Computed values

* 2,2,6,6-tetramethyl-3,5-heptanedione (enol) adsorbed on β-Si3N4(0001) with 6.0 NH2 and 6.0 NH per nm², coverage 0.67 per nm², intact: r2SCAN+rVV10 E$_{def}$(surface) 0.02 eV, adsorbate strain energy (distortion/interaction analysis) 0.01 eV, interaction energy of the strained adsorbate and surface in the distortion/interaction analysis -0.75 eV, change in nonlocal dispersion energy on adsorption -0.49 eV